Simulation summary

We ran r²SCAN on HSE06 geometries on a vacancy of Hf in monoclinic HfO2 (P21/c) (charge -3, spin 1/2, about C1 symmetry, nucleus: Hf with 7 O at 2.03 to 2.28 Å, 2.05 Å from the atom with the most spin) (remark: this charge is never the stable one; the isotropic part lacks core polarization) and found that its ¹⁷⁷Hf isotropic hyperfine parameter a_iso is -19.2 MHz and its ¹⁷⁷Hf anisotropic hyperfine parameter b (A∥ = a + 2b) is 1.40 MHz.